DFT results

Rh$_{3}$NiGa$_{2}$ [#164] / PET-OMat-S (machine-learned potential) / E$_{form}$ -0.5 eV atom⁻¹
BaHfAs$_{2}$O$_{8}$ [#164] / HSE06 / mean atomic volume 16 Å³ per atom